Computed values

With DFT-r2SCAN, we obtain for the (10-10) face of Sc3H2S2 (R-3m, no. 166) a specific surface energy of 1.2 J m-2. With r²SCAN+rVV10, we obtain for the (01-12) face of Y2NbC2 (P-3m1, no. 164) a specific surface energy of 1.3 J m-2. Calculations on the (101) surface of Li3NiIr5Zn (Cm) (no spin) with DFT-PBEsol yield a specific surface energy of 2.0 J m-2. With DFT-r2SCAN, we obtain for the (10-10) face of Mg2BiN (P63/mmc, no. 194) a specific surface energy of 0.8 J m-2. With r²SCAN+rVV10, we obtain for the (100) face of Rb2TlP7 (P1, no. 1) (remark: perhaps lowered by a distortion) a specific surface energy of 0.2 J m-2. With r²SCAN+rVV10, we obtain for the (10-13) face of Au3Sn2Sb (P63/mmc, no. 194) (remark: perhaps lowered by a distortion) a specific surface energy of 0.8 J m-2. Calculations on the (100) surface of PtTiO4 (I41md) with r²SCAN+U yield a specific surface energy of 1.3 J m-2. Calculations on the (113) face of ScMn2Co4Ga (P4/mmm, no. 123) with DFT-r2SCAN yield a specific surface energy of 1.9 J m-2.